DFT results

[r2SCAN+rVV10] bare tungsten(110), tetrakis(dimethylamido)zirconium adsorbed on a full inhibitor layer of (dimethylamino)trimethylsilane (bound by SiMe3(NMe2) → SiC5H14N* + ½ H2; 2.0 per nm²), less one molecule per cell,, 1.48 nm² cell: shortest distance from the molecule's Zr to the surface's W = 2.82 Å, shortest distance from the molecule's N to the surface's W = 2.22 Å, height of the precursor's Zr above the undisturbed layer's top heavy atom = -2.2 Å, net Bader charge of the adsorbed molecule = -0.59 e